Relaxed structures from a DFT study of the reaction SiH(NMe2)3 → SiH(NMe2)2* + NMe2* (dissociative adsorption) on bare amorphous InGaZnO4

They can include metastable forms, forms that only their symmetry keeps from distorting, and reference structures, such as a clean host or a free molecule. Many lattices were held, and may come from another functional. Learned potentials proposed many of the starting structures, and made any amorphous part.

A slab (6 C, 12 Ga, 25 H, 12 In, 3 N, 51 O, 1 Si and 12 Zn atoms), relaxed in r2SCAN+rVV10 with the first 49 atoms held:
122
Lattice="10.829 0 0 0.3179 10.7511 0 0 0 30" pbc="T T F"
H 6.159 1.301 6.038
H 9.985 6.903 6
O 6.706 1.677 6.732
H 1.832 8.44 6.737
O 10.09 6.826 6.95
O 8.868 9.608 7.05
H 6.772 5.285 7.134
O 2.513 8.651 7.381
H 3.297 10.146 7.561
Zn 3.717 7.121 7.902
Zn 6.086 3.032 8.03
O 6.423 4.947 7.963
O 2.601 5.678 8.016
In 7.698 0.346 8.124
Zn 0.766 6.134 8.088
Ga 9.493 8.29 8.071
O 3.888 10.652 8.162
O 5.386 7.717 8.442
O 4.489 2.702 9.114
O 0.259 7.92 9.051
O 1.716 3.176 9.243
Zn 1.709 9.127 9.236
Ga 4.83 9.322 9.173
O 7.258 2.042 9.269
In 2.622 1.39 9.402
H 9.552 5.044 9.396
O 10.501 5.272 9.447
O 8.415 7.617 9.45
O 6.345 10.305 9.376
In 3.377 4.463 9.578
In 6.727 6.307 9.645
O 9.246 10.39 9.787
O 0.994 0.127 9.881
O 3.435 8.628 10.243
In 5.629 1.426 10.6
O 8.09 4.944 10.619
O 4.987 5.459 10.582
Ga 10.218 0.599 10.681
O 9.913 2.411 10.734
Zn 8.079 2.971 10.749
In 10.23 7.105 10.838
In 7.68 9.351 10.783
In 0.573 3.853 10.89
O 3.678 0.929 11.12
O 2.184 5.177 11.183
Zn 4.381 7.154 11.381
O 6.286 7.765 11.385
O 6.467 2.804 11.964
Zn 2.419 8.978 11.968
O 6.555 0.056 12.02
O 0.61 8.393 12.041
O 10.444 5.528 12.199
O 8.828 8.286 12.184
Zn 5.696 4.553 12.292
O 1.502 2.447 12.384
Ga 8.699 5.018 12.412
O 9.987 0.251 12.527
Ga 2.929 1.263 12.812
O 3.256 7.323 12.93
Ga 7.123 7.527 13.114
O 9.011 3.404 13.24
In 2.376 5.42 13.222
O 7.156 5.667 13.185
Ga 10.204 9.224 13.158
O 2.906 10.239 13.293
In 10.65 1.998 13.587
O 4.269 4.577 13.62
In 6.42 1.147 13.705
O 4.366 1.679 13.92
O 5.801 8.389 14.264
Zn 3.892 8.494 14.384
O 8.389 7.852 14.544
O 1.222 4.659 14.77
O 1.427 1.488 14.941
Ga 4.718 3.289 14.863
O 10.668 9.64 14.948
O 6.556 2.876 14.969
Ga 8.296 3.389 14.97
Zn 1.873 10.378 14.977
O 9.423 1.968 15.327
O 7.49 10.649 15.303
Ga 7.071 8.886 15.529
O 2.553 8.764 15.734
Zn 9.048 0.156 15.816
O 8.881 4.925 15.825
Ga 8.633 6.786 16.046
In 1.978 3.059 16.145
Ga 10.788 5.035 16.119
Zn 0.78 8.296 16.216
O 3.922 3.33 16.467
O 10.47 6.822 16.455
O 7.449 7.818 16.992
O 0.548 3.858 17.35
H 0.853 0.649 17.448
H 8.02 2.081 17.693
H 9.774 2.375 17.809
N 9.156 0.311 17.929
H 7.098 0.058 18.246
C 8.944 1.772 18.191
H 2.764 9.541 18.16
N 0.708 9.008 18.341
H 8.302 9.294 18.252
Si 11.145 10.732 18.448
H 2.466 7.834 18.466
C 8.348 10.335 18.569
C 2.14 8.845 18.723
H 9.694 8.053 18.834
H 0.284 7.016 18.883
H 1.35 2.325 19.109
C 10.746 8.019 19.112
H 8.834 1.938 19.269
H 8.402 10.409 19.663
H 2.275 9.008 19.798
N 0.379 0.653 19.962
C 1.073 1.927 20.086
H 10.853 8.184 20.19
H 0.425 2.68 20.556
H 1.978 1.821 20.698
H 10.424 10.012 21.101
C 10.674 0.184 21.226
H 10.001 0.931 21.675
H 0.968 10.74 21.948

A slab (6 C, 12 Ga, 25 H, 12 In, 3 N, 51 O, 1 Si and 12 Zn atoms), relaxed in r2SCAN+rVV10 with the first 49 atoms held:
122
Lattice="10.829 0 0 0.3179 10.7511 0 0 0 30" pbc="T T F"
H 6.159 1.301 6.038
H 9.985 6.903 6
O 6.706 1.677 6.732
H 1.831 8.44 6.737
O 10.09 6.826 6.95
O 8.868 9.608 7.05
H 6.772 5.285 7.134
O 2.513 8.651 7.381
H 3.297 10.146 7.561
Zn 3.717 7.121 7.902
Zn 6.086 3.032 8.03
O 6.423 4.947 7.963
O 2.601 5.678 8.016
In 7.698 0.346 8.124
Zn 0.766 6.134 8.088
Ga 9.493 8.29 8.071
O 3.888 10.652 8.162
O 5.386 7.717 8.442
O 4.489 2.702 9.114
O 0.259 7.92 9.051
O 1.716 3.176 9.243
Zn 1.709 9.127 9.236
Ga 4.83 9.322 9.173
O 7.258 2.042 9.269
In 2.622 1.39 9.402
H 9.552 5.044 9.396
O 10.501 5.272 9.447
O 6.345 10.305 9.376
O 8.415 7.617 9.45
In 3.377 4.463 9.578
In 6.727 6.307 9.645
O 9.246 10.389 9.787
O 0.994 0.127 9.881
O 3.435 8.629 10.243
In 5.629 1.426 10.6
O 8.09 4.944 10.619
O 4.987 5.459 10.582
Ga 10.218 0.599 10.681
O 9.913 2.411 10.734
Zn 8.079 2.971 10.749
In 10.23 7.105 10.838
In 7.68 9.351 10.783
In 0.573 3.853 10.89
O 3.678 0.929 11.12
O 2.184 5.177 11.183
Zn 4.381 7.154 11.381
O 6.287 7.765 11.385
O 6.467 2.804 11.964
Zn 2.419 8.977 11.968
O 6.569 0.094 11.934
O 0.572 8.482 11.925
O 10.424 5.532 12.206
Zn 5.706 4.575 12.285
O 1.529 2.488 12.446
O 8.764 8.307 12.376
O 10.013 0.339 12.533
Ga 8.693 4.974 12.454
Ga 2.968 1.29 12.818
O 3.224 7.31 12.925
Ga 10.215 9.323 13.086
In 2.413 5.348 13.229
O 7.144 5.669 13.15
Ga 7.077 7.53 13.183
O 2.9 10.264 13.277
O 9.051 3.395 13.376
In 6.528 1.276 13.576
O 4.316 4.579 13.65
In 10.702 2.02 13.701
O 4.43 1.69 13.903
O 5.809 8.598 14.153
Zn 3.94 8.579 14.273
O 1.3 4.605 14.816
O 10.814 9.55 14.833
O 7.822 10.66 14.75
Ga 4.788 3.279 14.879
O 7.968 7.615 14.931
O 1.491 1.501 15.03
O 6.627 2.909 15
Zn 1.922 10.407 14.999
Ga 8.389 3.346 15.153
O 9.498 1.886 15.511
Ga 7.054 9.177 15.473
Zn 0.972 8.048 15.747
O 2.651 8.774 15.692
Zn 9.459 10.748 15.813
O 8.993 4.92 15.939
Ga 10.873 4.954 16.184
In 2.081 3.037 16.273
Ga 8.85 6.868 16.298
O 4.04 3.28 16.506
O 10.701 6.791 16.451
H 5.068 0.682 16.821
O 8.774 9.197 16.895
H 4.181 9.46 17.14
H 6.794 0.77 17.206
H 4.961 7.896 17.311
N 6.296 9.546 17.262
H 6.243 6.276 17.375
C 5.858 0.268 17.457
O 0.665 3.85 17.452
C 5.006 8.937 17.628
N 8.093 7.048 18.079
H 10.497 10.208 18.118
C 6.896 6.197 18.247
H 7.197 5.15 18.344
Si 7.837 8.991 18.301
H 5.61 0.48 18.503
H 9.514 1.023 18.651
H 4.872 8.976 18.715
C 9.999 10.725 18.942
H 9.358 5.613 19.019
H 9.988 7.276 19.008
H 6.34 6.501 19.14
C 9.088 6.67 19.116
N 8.774 10.037 19.317
H 6.899 8.634 19.445
H 10.701 10.737 19.787
H 8.656 6.845 20.109
C 8.338 10.453 20.638
H 7.835 0.786 20.674
H 7.415 9.941 20.911
H 9.099 10.226 21.399

A slab (6 C, 12 Ga, 25 H, 12 In, 3 N, 51 O, 1 Si and 12 Zn atoms), relaxed in r2SCAN+rVV10 with the first 49 atoms held:
122
Lattice="10.829 0 0 0.3179 10.7511 0 0 0 30" pbc="T T F"
H 6.159 1.301 6.038
H 9.985 6.903 6
O 6.706 1.677 6.732
H 1.831 8.44 6.737
O 10.09 6.826 6.95
O 8.868 9.608 7.05
H 6.772 5.285 7.134
O 2.513 8.651 7.381
H 3.297 10.146 7.561
Zn 3.717 7.121 7.902
Zn 6.086 3.032 8.03
O 6.423 4.947 7.963
O 2.601 5.678 8.016
In 7.698 0.346 8.124
Zn 0.766 6.134 8.088
Ga 9.493 8.29 8.071
O 3.888 10.652 8.162
O 5.386 7.717 8.442
O 4.489 2.702 9.114
O 0.259 7.92 9.051
O 1.716 3.176 9.243
Zn 1.709 9.127 9.236
Ga 4.83 9.322 9.173
O 7.258 2.042 9.269
In 2.622 1.39 9.402
H 9.552 5.044 9.396
O 10.501 5.272 9.447
O 6.345 10.305 9.376
O 8.415 7.617 9.45
In 3.377 4.463 9.578
In 6.727 6.307 9.645
O 9.246 10.389 9.787
O 0.994 0.127 9.881
O 3.435 8.629 10.243
In 5.629 1.426 10.6
O 8.09 4.944 10.619
O 4.987 5.459 10.582
Ga 10.218 0.599 10.681
O 9.913 2.411 10.734
Zn 8.079 2.971 10.749
In 10.23 7.105 10.838
In 7.68 9.351 10.783
In 0.573 3.853 10.89
O 3.678 0.929 11.12
O 2.184 5.177 11.183
Zn 4.381 7.154 11.381
O 6.287 7.765 11.385
O 6.467 2.804 11.964
Zn 2.419 8.977 11.968
O 6.588 0.069 12.01
O 0.621 8.379 12.038
O 1.511 2.416 12.219
O 10.436 5.52 12.208
O 8.838 8.293 12.175
Zn 5.712 4.57 12.276
Ga 8.696 5 12.418
O 9.964 0.244 12.522
Ga 2.915 1.233 12.86
O 3.28 7.292 12.941
Ga 7.18 7.534 13.109
O 8.99 3.372 13.244
In 2.376 5.401 13.228
O 7.166 5.674 13.194
Ga 10.225 9.218 13.16
O 3.02 10.163 13.311
In 10.687 2.016 13.471
O 4.293 4.57 13.647
In 6.53 1.147 13.696
O 4.45 1.62 13.925
O 5.924 8.451 14.253
Zn 4.001 8.553 14.294
O 8.516 7.829 14.532
O 1.661 1.494 14.559
Ga 4.759 3.233 14.783
O 1.287 4.594 14.801
O 10.8 9.61 14.915
O 6.623 2.87 15.021
Ga 8.395 3.372 15.018
Zn 1.986 10.406 15.11
O 7.69 10.671 15.278
O 9.642 2.021 15.352
Ga 7.221 8.91 15.514
O 2.68 8.694 15.706
Zn 9.255 0.176 15.848
O 8.989 4.92 15.853
Zn 0.955 8.084 15.89
Ga 8.734 6.787 16.061
In 1.747 2.659 16.242
Ga 10.911 5.02 16.166
N 3.898 3.205 16.526
H 3.536 5.291 16.534
O 10.582 6.825 16.506
H 4.477 1.199 16.88
O 7.518 7.811 16.965
O 1.399 0.705 17.104
C 3.981 4.53 17.181
C 4.528 2.171 17.378
O 0.65 3.872 17.427
H 5.026 4.804 17.374
H 5.581 2.411 17.566
N 9.604 0.219 17.883
H 9.891 2.339 17.901
H 8.196 1.797 18.019
H 0.914 9.174 17.981
H 3.434 4.526 18.13
Si 0.85 10.655 18.179
C 9.225 1.585 18.331
H 4.005 2.097 18.339
H 9.315 8.971 18.31
H 8.03 10.169 18.402
C 9.087 9.991 18.619
H 9.273 1.643 19.426
H 1.3 2.278 19.407
H 9.242 10.092 19.702
N 0.944 0.236 19.794
C 1.339 1.561 20.233
H 0.973 9.016 20.452
H 2.36 1.554 20.644
C 1.222 10.001 20.853
H 0.668 1.936 21.019
H 2.198 9.924 21.354
H 0.474 10.254 21.619

A slab (6 C, 12 Ga, 25 H, 12 In, 3 N, 51 O, 1 Si and 12 Zn atoms), relaxed in r2SCAN+rVV10 with the first 49 atoms held:
122
Lattice="10.829 0 0 0.3179 10.7511 0 0 0 30" pbc="T T F"
H 6.159 1.301 6.038
H 9.985 6.903 6
O 6.706 1.677 6.732
H 1.831 8.44 6.737
O 10.09 6.826 6.95
O 8.868 9.608 7.05
H 6.772 5.285 7.134
O 2.513 8.651 7.381
H 3.297 10.146 7.561
Zn 3.717 7.121 7.902
Zn 6.086 3.032 8.03
O 6.423 4.947 7.963
O 2.601 5.678 8.016
In 7.698 0.346 8.124
Zn 0.766 6.134 8.088
Ga 9.493 8.29 8.071
O 3.888 10.652 8.162
O 5.386 7.717 8.442
O 4.489 2.702 9.114
O 0.259 7.92 9.051
O 1.716 3.176 9.243
Zn 1.709 9.127 9.236
Ga 4.83 9.322 9.173
O 7.258 2.042 9.269
In 2.622 1.39 9.402
H 9.552 5.044 9.396
O 10.501 5.272 9.447
O 6.345 10.305 9.376
O 8.415 7.617 9.45
In 3.377 4.463 9.578
In 6.727 6.307 9.645
O 9.246 10.389 9.787
O 0.994 0.127 9.881
O 3.435 8.629 10.243
In 5.629 1.426 10.6
O 8.09 4.944 10.619
O 4.987 5.459 10.582
Ga 10.218 0.599 10.681
O 9.913 2.411 10.734
Zn 8.079 2.971 10.749
In 10.23 7.105 10.838
In 7.68 9.351 10.783
In 0.573 3.853 10.89
O 3.678 0.929 11.12
O 2.184 5.177 11.183
Zn 4.381 7.154 11.381
O 6.287 7.765 11.385
O 6.467 2.804 11.964
Zn 2.419 8.977 11.968
O 6.568 0.07 12.021
O 0.621 8.382 12.027
O 10.442 5.516 12.193
O 8.842 8.279 12.18
Zn 5.709 4.569 12.296
O 1.487 2.453 12.41
Ga 8.703 4.993 12.426
O 10.006 0.229 12.537
Ga 2.94 1.31 12.814
O 3.278 7.368 12.932
Ga 7.195 7.543 13.111
In 2.369 5.466 13.229
O 7.173 5.685 13.186
Ga 10.22 9.186 13.179
O 9.004 3.386 13.278
O 2.908 10.263 13.287
In 10.629 1.981 13.622
O 4.253 4.582 13.588
In 6.47 1.198 13.697
O 4.386 1.684 13.918
Zn 4.072 8.753 14.088
O 5.911 8.496 14.173
O 8.43 7.909 14.575
O 1.223 4.804 14.821
Ga 4.707 3.314 14.855
O 10.771 9.57 14.93
Zn 1.74 10.334 14.887
O 1.43 1.481 14.968
O 6.554 2.93 14.964
Ga 8.313 3.408 15.037
O 7.54 10.712 15.305
O 9.416 1.968 15.392
Ga 7.075 8.964 15.54
O 2.882 8.905 15.662
O 8.895 4.994 15.796
Zn 9.082 0.148 15.902
In 1.91 3.116 16.145
Ga 8.57 6.831 16.092
Ga 10.782 5.183 16.184
H 3.589 0.501 16.378
O 3.867 3.39 16.43
O 10.361 6.934 16.643
Zn 0.295 8.667 16.889
H 4.252 7.206 17.031
O 7.321 7.838 16.972
Si 3.511 8.483 17.089
H 5.087 0.836 17.232
C 4.103 0.365 17.333
H 0.794 0.717 17.441
O 0.521 3.943 17.357
H 2.096 6.117 17.488
N 4.563 9.701 17.649
N 10.196 10.278 17.628
H 10.225 1.608 18.035
C 10.737 0.639 18.083
H 3.557 0.921 18.113
N 2.057 8.156 18.101
H 8.525 9.196 18.349
C 1.945 6.704 18.395
H 6.35 9.922 18.727
C 9.19 10.004 18.667
H 0.96 6.466 18.798
C 5.366 9.456 18.839
H 8.267 0.15 18.869
H 5.533 8.384 18.97
H 0.242 0.484 19.116
H 2.715 6.396 19.114
H 2.267 9.948 19.214
C 2.018 8.9 19.376
H 9.667 9.719 19.617
H 4.895 9.869 19.744
H 1.02 8.839 19.819
H 2.734 8.479 20.093

A slab (6 C, 12 Ga, 25 H, 12 In, 3 N, 51 O, 1 Si and 12 Zn atoms), relaxed in r2SCAN+rVV10 with the first 49 atoms held:
122
Lattice="10.829 0 0 0.3179 10.7511 0 0 0 30" pbc="T T F"
H 6.159 1.301 6.038
H 9.985 6.903 6
O 6.706 1.677 6.732
H 1.831 8.44 6.737
O 10.09 6.826 6.95
O 8.868 9.608 7.05
H 6.772 5.285 7.134
O 2.513 8.651 7.381
H 3.297 10.146 7.561
Zn 3.717 7.121 7.902
Zn 6.086 3.032 8.03
O 6.423 4.947 7.963
O 2.601 5.678 8.016
In 7.698 0.346 8.124
Zn 0.766 6.134 8.088
Ga 9.493 8.29 8.071
O 3.888 10.652 8.162
O 5.386 7.717 8.442
O 4.489 2.702 9.114
O 0.259 7.92 9.051
O 1.716 3.176 9.243
Zn 1.709 9.127 9.236
Ga 4.83 9.322 9.173
O 7.258 2.042 9.269
In 2.622 1.39 9.402
H 9.552 5.044 9.396
O 10.501 5.272 9.447
O 6.345 10.305 9.376
O 8.415 7.617 9.45
In 3.377 4.463 9.578
In 6.727 6.307 9.645
O 9.246 10.389 9.787
O 0.994 0.127 9.881
O 3.435 8.629 10.243
In 5.629 1.426 10.6
O 8.09 4.944 10.619
O 4.987 5.459 10.582
Ga 10.218 0.599 10.681
O 9.913 2.411 10.734
Zn 8.079 2.971 10.749
In 10.23 7.105 10.838
In 7.68 9.351 10.783
In 0.573 3.853 10.89
O 3.678 0.929 11.12
O 2.184 5.177 11.183
Zn 4.381 7.154 11.381
O 6.287 7.765 11.385
O 6.467 2.804 11.964
Zn 2.419 8.977 11.968
O 6.588 0.068 12.012
O 0.62 8.38 12.041
O 1.511 2.41 12.213
O 10.435 5.52 12.208
O 8.837 8.292 12.173
Zn 5.711 4.571 12.277
Ga 8.696 5 12.417
O 9.963 0.245 12.523
Ga 2.914 1.23 12.859
O 3.281 7.291 12.94
Ga 7.181 7.535 13.108
O 8.985 3.368 13.24
In 2.374 5.404 13.229
O 7.166 5.674 13.195
Ga 10.224 9.217 13.164
O 3.02 10.161 13.311
In 10.689 2.02 13.468
O 4.292 4.571 13.647
In 6.529 1.149 13.696
O 4.449 1.617 13.926
Zn 3.999 8.538 14.305
O 5.925 8.452 14.251
O 8.519 7.834 14.531
O 1.659 1.493 14.559
Ga 4.75 3.231 14.782
O 1.279 4.582 14.785
O 10.789 9.622 14.921
O 6.618 2.868 15.025
Ga 8.389 3.378 15.013
Zn 1.991 10.399 15.105
O 7.69 10.676 15.292
O 9.646 2.035 15.355
Ga 7.222 8.91 15.511
O 2.687 8.689 15.715
Zn 9.261 0.196 15.828
O 8.984 4.923 15.842
Zn 0.944 8.131 15.967
Ga 10.911 5.02 16.148
Ga 8.737 6.788 16.058
In 1.729 2.639 16.254
N 3.883 3.208 16.524
H 3.503 5.292 16.504
O 10.579 6.818 16.502
H 4.473 1.213 16.913
O 7.514 7.807 16.961
O 1.384 0.65 17.081
C 3.951 4.543 17.163
C 4.524 2.196 17.391
O 0.637 3.871 17.415
H 4.993 4.828 17.358
H 5.578 2.441 17.566
H 0.73 9.182 17.75
N 9.551 0.298 17.94
H 8.203 1.926 17.887
H 9.919 2.405 17.952
H 3.398 4.546 18.108
H 7.912 10.283 18.146
Si 0.765 10.646 18.133
C 9.182 1.686 18.318
H 9.173 9.064 18.28
H 4.009 2.144 18.358
C 8.914 10.09 18.54
H 3.293 10.649 19.03
H 9.103 1.776 19.408
H 8.874 10.189 19.63
N 1.003 0.116 19.726
C 2.743 10.678 19.973
H 2.937 9.739 20.511
H 2.825 0.752 20.579
H 10.009 0.329 20.753
C 0.223 0.078 20.945
H 0.573 9.843 21.432
H 0.611 0.815 21.66

A slab (6 C, 12 Ga, 25 H, 12 In, 3 N, 51 O, 1 Si and 12 Zn atoms), relaxed in r2SCAN+rVV10 with the first 49 atoms held:
122
Lattice="10.829 0 0 0.3179 10.7511 0 0 0 30" pbc="T T F"
H 6.159 1.301 6.038
H 9.985 6.903 6
O 6.706 1.677 6.732
H 1.832 8.44 6.737
O 10.09 6.826 6.95
O 8.868 9.608 7.05
H 6.772 5.285 7.134
O 2.513 8.651 7.381
H 3.297 10.146 7.561
Zn 3.717 7.121 7.902
Zn 6.086 3.032 8.03
O 6.423 4.947 7.963
O 2.601 5.678 8.016
In 7.698 0.346 8.124
Zn 0.766 6.134 8.088
Ga 9.493 8.29 8.071
O 3.888 10.652 8.162
O 5.386 7.717 8.442
O 4.489 2.702 9.114
O 0.259 7.92 9.051
O 1.716 3.176 9.243
Zn 1.709 9.127 9.236
Ga 4.83 9.322 9.173
O 7.258 2.042 9.269
In 2.622 1.39 9.402
H 9.552 5.044 9.396
O 10.501 5.272 9.447
O 8.415 7.617 9.45
O 6.345 10.305 9.376
In 3.377 4.463 9.578
In 6.727 6.307 9.645
O 9.246 10.39 9.787
O 0.994 0.127 9.881
O 3.435 8.628 10.243
In 5.629 1.426 10.6
O 8.09 4.944 10.619
O 4.987 5.459 10.582
Ga 10.218 0.599 10.681
O 9.913 2.411 10.734
Zn 8.079 2.971 10.749
In 10.23 7.105 10.838
In 7.68 9.351 10.783
In 0.573 3.853 10.89
O 3.678 0.929 11.12
O 2.184 5.177 11.183
Zn 4.381 7.154 11.381
O 6.286 7.765 11.385
O 6.467 2.804 11.964
Zn 2.419 8.978 11.968
O 0.567 8.503 11.868
O 6.573 0.074 11.994
O 10.431 5.551 12.212
Zn 5.716 4.573 12.292
O 1.524 2.477 12.418
Ga 8.695 5.007 12.435
O 8.742 8.296 12.376
O 9.948 0.327 12.501
Ga 2.945 1.266 12.823
O 3.211 7.323 12.915
Ga 10.217 9.299 13.051
O 9.027 3.375 13.246
In 2.386 5.396 13.226
O 7.169 5.705 13.209
Ga 7.055 7.565 13.186
O 2.853 10.256 13.292
In 6.498 1.231 13.643
In 10.688 1.987 13.633
O 4.298 4.602 13.621
O 4.409 1.682 13.898
O 5.659 8.524 14.143
Zn 3.743 8.487 14.424
Ga 4.732 3.283 14.845
O 1.271 4.713 14.821
O 10.697 9.61 14.764
O 1.476 1.5 14.987
O 6.591 2.936 14.95
Ga 8.37 3.319 15.003
O 7.995 7.818 14.984
Zn 1.822 10.369 14.981
O 7.599 10.732 15.179
O 9.468 1.903 15.386
Ga 6.765 9.158 15.485
O 9.015 4.871 15.76
O 2.419 8.741 15.786
Zn 9.142 0.06 15.877
In 1.994 3.077 16.213
Ga 10.888 5.133 16.195
H 5.696 6.02 16.22
Ga 8.58 6.627 16.192
Zn 0.552 8.521 16.354
O 3.954 3.393 16.452
O 10.382 6.877 16.622
H 6.636 4.576 16.668
C 6.183 5.492 17.047
O 6.145 8.859 17.169
H 0.838 0.637 17.337
O 0.637 3.96 17.426
H 3.661 7.77 17.402
N 10.418 9.981 17.455
N 7.232 6.368 17.668
H 5.429 5.214 17.783
H 8.899 8.656 18.027
C 0.16 0.215 18.086
H 3.34 6.192 18.176
H 8.376 4.705 18.339
C 3.617 7.242 18.357
Si 6.331 7.84 18.377
H 10.432 1.053 18.528
C 9.541 9.419 18.474
C 7.91 5.603 18.753
H 2.808 7.703 18.942
H 8.885 10.176 18.93
H 1.089 10.504 18.875
N 4.873 7.357 19.083
H 8.683 6.221 19.213
H 10.108 8.933 19.285
H 7.181 5.304 19.514
H 7.221 8.248 19.48
H 4.616 5.723 20.414
C 4.818 6.805 20.424
H 5.761 6.973 20.951
H 4.018 7.285 21.002
